First-principles data

1. Mn2GaLiO6 (R3): DFT-PBEsol ΔHf -1.8 eV atom⁻¹
2. Mo2TaBC (Pmc21): DFT (LDA) (remark: doubtful: it includes the strain energy of another functional's geometry) ΔHf -0.1 eV atom⁻¹
3. ZnRh2Mg2 (P4/mbm): BEEF-vdW (remark: doubtful: it includes the strain energy of another functional's geometry) ΔHf -0.4 eV atom⁻¹
4. ReOF2 (C2/m), free-standing 2D crystal, 1 ML: r²SCAN+rVV10 ΔHf -1.9 eV atom⁻¹
5. InCu7O4 (C2/m): r²SCAN+D4 (remark: doubtful: it includes the strain energy of another functional's geometry) ΔHf -0.5 eV atom⁻¹
6. Ba3HfSn2O9 (P-3m1): WC (remark: doubtful: it includes the strain energy of another functional's geometry) ΔHf -2.7 eV atom⁻¹
7. Hg2Mg2SeTe3 (Pm): DFT-HSE06 ΔHf -0.7 eV atom⁻¹
8. BaGaAl (P4/nmm): PBEsol+D3(BJ) (remark: doubtful: it includes the strain energy of another functional's geometry) ΔHf -0.4 eV atom⁻¹
9. PtRhW (I4mm): MS-PBEl (remark: doubtful: it includes the strain energy of another functional's geometry) ΔHf -0.3 eV atom⁻¹
10. B2NP (Pmc21): SCAN (remark: doubtful: it includes the strain energy of another functional's geometry) ΔHf -0.5 eV atom⁻¹
11. Bi2AuF12 (P-1): HSE06+D3(BJ) (remark: doubtful: it includes the strain energy of another functional's geometry) ΔHf -1.5 eV atom⁻¹
12. AuPd2 (C2/c): PET-MAD-S 1.6 (machine-learned potential) ΔHf 0.0 eV atom⁻¹